DFT results

At the r2SCAN+rVV10 level, stannite-type Cu2ZnSiTe4 shows a net magnetic moment μ of 0.0 μB per atom. According to r2SCAN, LaBi7Zn16V8O48 (P1) has a net magnetic moment μ of 0.0 μB per atom. According to r2SCAN, Fe3GaAl (R-3m, #166) has a net magnetic moment μ of 1.3 μB per atom. According to HSE06, NdZnAsO (P4/nmm) (remark: 4f moments left out) has a net magnetic moment μ of 0.0 μB per atom. At the r2SCAN level, Ba3In3Al2 (Cmcm, #63) shows a net magnetic moment μ of 0.0 μB per atom. According to PBEsol, Ag8Al7HfTe16 (I-4, #82) (remark: the magnetic order is undecided) has a net magnetic moment μ of 0.0 μB per atom. According to r2SCAN, rubidium ozonide (P2_1, #4) (remark: the magnetic order is undecided) has a net magnetic moment μ of 0.2 μB per atom. At the HSE06+D3 level, Na2PtS2 (Cmc21) shows a net magnetic moment μ of 0.0 μB per atom. According to r2SCAN+rVV10, K3TaTe2Se2 (Pnma, #62) has a net magnetic moment μ of 0.0 μB per atom. According to r2SCAN+rVV10, GdNb2O6 (P-1, #2) has a net magnetic moment μ of 0.0 μB per atom. At the r2SCAN+rVV10 level, GaTaO3 (R-3) shows a net magnetic moment μ of 0.0 μB per atom. At the HSE06 level, Cd2GeS4 (I-42m) shows a net magnetic moment μ of 0.0 μB per atom. At the r2SCAN level, BaInF5 (P2_12_12_1, #19) shows a net magnetic moment μ of 0.0 μB per atom. According to r2SCAN+rVV10, TaGa (P4/mmm, #123) has a net magnetic moment μ of 0.0 μB per atom. At the r2SCAN level, thulium oxysulfide (P-3m1, #164) (remark: 4f moments left out) shows a net magnetic moment μ of 0.0 μB per atom. According to r2SCAN, Sc8NiIn23 (P4/mmm, #123) has a net magnetic moment μ of 0.0 μB per atom.